DFT results

Calculations on tetragonal CeRh₂As₂ (space group P4/nmm, no. 129) with r²SCAN yield a R at λ = 450 nm of 41 %, a R at λ = 550 nm of 46 %, a R at λ = 633 nm of 50 % and a R at λ = 650 nm of 52 %.
With r²SCAN, we obtain for YRuAl5 (space group P4/mmm) a R at λ = 450 nm of 46 %, a R at λ = 550 nm of 49 %, a R at λ = 633 nm of 52 % and a R at λ = 650 nm of 53 %.